First-principles data

We ran r2SCAN+rVV10 on wurtzite AlN co-doped with Sr (12.5% of cation sites) and Si (12.5% of cation sites) (fully relaxed Al36Sr6Si6N48 supercell, one special quasi-random structure) and found that its static dielectric constant perpendicular to c at fixed strain is 9.40 and its ε_∥(0) for E ∥ c at fixed strain is 10.23. When intact adsorbed TiI4 on clean (110)-oriented NiAl surface (adsorption density 1.08 nm⁻²) is calculated with r2SCAN on r2SCAN+rVV10 geometries (remark: at best metastable, as a reacted form is lower), the work function Φ of the adsorbate/substrate system is 4.50 eV. When the model's 39 Si atoms bonded to four O in the amorphous SiO2 in a stack of layer of (001)-oriented m-HfO2 with an amorphous SiO2 underlayer is calculated with PBEsol on HSE06 geometries (remark: atoms' shifts narrowly missed their lab check; one small model of the interface; the frozen core made Si's shifts 12% too large in test molecules), the mean initial-state Si 2p binding energy shift relative to the average in the amorphous SiO2 interior is -0.05 eV, the lowest initial-state contribution to the silicon 2p chemical shift from the mean peak position inside the amorphous SiO2 is -0.61 eV and the highest initial-state Si 2p binding energy shift with respect to the average inside the a-SiO2 is 0.49 eV. When the NH3-aided reaction of Si(OH)3-NHSiH3 (SiN cluster model) with liquid water to break the Si-N bond (extra explicit waters: 3, etchant: 1 M, mechanism: associative) is calculated with ωB97M-V/C-PCM//B3LYP-D4 (remark: this method missed its lab check; the change with temperature is unreliable; ωB97M-V's Si-N barriers are far below those from measured etch rates), the log10 of the per-bond transition state theory rate in s⁻¹ at 80 °C in 1 M etchant is 0.9. When Pca2₁ ZrO2 with 6.25% Gd on cation sites, compensated by vacancies on 1.56% of O sites (coherent with the (001) plane of the polar phase at +3% biaxial strain, in its own most stable orientation, one SQS supercell (Zr30Gd2O63)) is calculated with r²SCAN (remark: not checked against measurements), the energy relative to the polar orthorhombic Pca2_1 film is -23.4 meV per formula unit. We ran PBEsol ΔSCF on r2SCAN+rVV10 geometries on a Cl atom (bonded to Zr; one of 4 alike) of intact adsorbed ZrCl4 on SiO2(101) (α-cristobalite, 4.9 F nm⁻²) (adsorption density 0.61 nm⁻²) (remark: its lab check passed, but had no case like this) and found that its Cl 2p3/2 XPS binding energy referred to the vacuum level of the surface before adsorption and calibrated to a single measured peak is 205.21 eV. We ran RPBE ΔSCF on r2SCAN+rVV10 geometries on a surface Si atom (bonded to 3 Co and Si, and to O of the adsorbate; level with the adsorbate-free surface's top heavy atom) beside intact adsorbed CO2 on clean CoSi2(111) with the surface stacking sequence Si/Co/Si (adsorption density 0.91 nm⁻²) (remark: its lab check passed, but had no case like this) and found that its silicon 2p3/2 electron binding energy below the Fermi level after calibration against a single experimental peak is 99.81 eV and its Si 2p3/2 chemical shift referenced to the substrate's own Si 2p3/2 line is 0.31 eV. When an O atom (bonded to 2 Hf at 1.96 to 2.00 Å and 1 Ti at 2.05 Å; 2.9 Å from the defect's centre; 2.0 Å into the monoclinic HfO2(010) from the electrode's outer plane) at O on N's site (in the electrode's outer plane) in a stack of monoclinic HfO2(010) slab contacted on both sides by TiN(001) is calculated with PBEsol ΔSCF on r2SCAN geometries (remark: atoms' shifts narrowly missed their lab check; one small model of the interface; the stack has a lower, rebuilt form; the oxide's binding energies are probably too high), the O 1s CEBE (zero at E_F, scale calibrated to one measured line) is 531.11 eV.